DFT results

| crystal | space group | system | method | relative energy taking the C2 atomic ordering with 50% unlike-species pairs as zero [meV atom⁻¹] |
|---|---|---|---|---|
| Ag2B2SSe3 | P1 | P1 order with 50% unlike pairs | r²SCAN | 1.717 |